Simulation summary

Crystal; System; Theory; Remark; Electronic free energy with respect to AbA BcB stacking under electron doping of 3×10¹³ cm⁻² [meV per unit cell]
bilayer of WSSe (S-W-Se from the bottom) on WSSe (Se-W-S from the bottom) midway between AbA BcB and AbA CaC stacking; sites lettered from the bottom, anions in capitals, doped by two symmetric gates, carriers at 300 K, atoms held fixed; r²SCAN+rVV10; not checked against measurements; 15.17
bilayer of MoSSe (Se-Mo-S from the bottom) on MoSSe (S-Mo-Se from the bottom) midway between AbA BcB and AbA CaC stacking; sites lettered from the bottom, anions in capitals, doped by two symmetric gates, carriers at 300 K, atoms held fixed; rev-vdW-DF2 with spin-orbit coupling; not checked against measurements; 15.04